With r²SCAN+rVV10, we obtain for tetragonal Ag6Mg7Rh2Sc in I4mm an average DOS within approximately ±0.4 eV of the Fermi level of 0.310 states/eV per atom and a mixing enthalpy with respect to P4/mmm Sc4RhAg3 and P4/mmm Mg4RhAg3 of -28.59 meV/atom.